Computed values

Formula & Space group & Functional & E_f [eV atom⁻¹] \\
\hline
Hf₂LiGa & #225 & vdW-DF3-opt2 & -0.13 \\